CdHg₂SeTe₂ (P3m1) by DFT-PBE → C44 10.94 GPa, ν_VRH 0.344, polycrystalline longitudinal sound velocity 2.809 km/s, vt (polycrystal) 1.371 km/s, Debye characteristic temperature from elastic data 140.1 K
B4P3N (P-43m) by DFT-r2SCAN → C44 219.5 GPa, ν_VRH 0.125, Vickers hardness (empirical model) 29.49 GPa, polycrystalline longitudinal sound velocity 12.18 km/s, vt (polycrystal) 7.970 km/s, Debye characteristic temperature from elastic data 1201 K
AuAlSe₂ (R3m) by PET-OMat-S (machine-learned potential) → C44 3.45 GPa, ν_VRH 0.359
Cd₃Zn₃STe₅ (P3m1) by Stillinger-Weber (force field) → C44 19.40 GPa, ν_VRH 0.307, polycrystalline longitudinal sound velocity 3.736 km/s, vt (polycrystal) 1.972 km/s, Debye characteristic temperature from elastic data 212.4 K
ordered HgS₀.₅Te₀.₅ (P4̄m2) by Stillinger-Weber (force field) → C44 22.24 GPa, ν_VRH 0.354, polycrystalline longitudinal sound velocity 3.022 km/s, vt (polycrystal) 1.435 km/s, Debye characteristic temperature from elastic data 156.3 K
TaTiN2 (P-6) by PET-OMat-S (machine-learned potential) → C44 149.4 GPa
Co₂NiFe (I4/mmm) by EAM (force field) → C44 108.1 GPa, ν_VRH 0.344, polycrystalline longitudinal sound velocity 5.240 km/s, vt (polycrystal) 2.553 km/s, Debye characteristic temperature from elastic data 381.8 K
CsCl-type LiMg by DFT-PBEsol → C44 29.55 GPa, ν_VRH 0.235, polycrystalline longitudinal sound velocity 6.159 km/s, vt (polycrystal) 3.626 km/s, Debye characteristic temperature from elastic data 442.1 K
InGaAlN₃ (I4mm) by SevenNet-0 (machine-learned potential) → C44 81.04 GPa, ν_VRH 0.311, polycrystalline longitudinal sound velocity 6.477 km/s, vt (polycrystal) 3.395 km/s, Debye characteristic temperature from elastic data 504.0 K
HfSi₃C₄ (P4̄m2) by GFN1-xTB (tight binding) (remark: doubtful: the cell is unstable against strain in DFT) → C44 27.25 GPa, ν_VRH 0.354, polycrystalline longitudinal sound velocity 6.792 km/s, vt (polycrystal) 3.226 km/s, Debye characteristic temperature from elastic data 465.6 K
Fe₂Co₃Pd₃ (P4̄m2) by PET-OMat-S (machine-learned potential) → C44 98.15 GPa, ν_VRH 0.308
Cd3SeTe2 (P3m1) by PET-OMAD-S (machine-learned potential) → C44 12.16 GPa, ν_VRH 0.353, polycrystalline longitudinal sound velocity 3.284 km/s, vt (polycrystal) 1.566 km/s, Debye characteristic temperature from elastic data 164.9 K